DFT results

Q: What does r2SCAN meta-GGA give for tetragonal AgAl3As2Se2 (space group #115)?
A: The band gap temperature coefficient near 300 K at fixed lattice (r2SCAN phonons) is -0.238 meV/K.